* pristine Cu(111) against a methylated amorphous SiO2 model of SiOCH bearing 2.8 Si-CH3 and 1.4 OH groups per nm², initial uptake of SiH2I2 after the inhibitor aniline (100 Pa; a layer with a one-molecule gap in each cell wherever it stays), precursor at 10 Pa: transition-state theory on rev-vdW-DF2//r2SCAN+rVV10 (no better than guessing on published processes) (remark: this method missed its lab check on sticking probabilities; first steps on ideal surfaces, not a film's selectivity; one patch of a glass that a learned potential made; the slab may have a lower form; this approach missed its lab check on selectivity; uptake on SiOCH is rough) log10 of the uptake selectivity for Cu(111) over SiOCH (ratio of rates) at 250 °C 10.0, log10 of the uptake selectivity for Cu(111) over SiOCH (ratio of rates) at 400 °C 9.0, log10 of the uptake selectivity for Cu(111) over SiOCH (ratio of rates) at 550 °C 8.4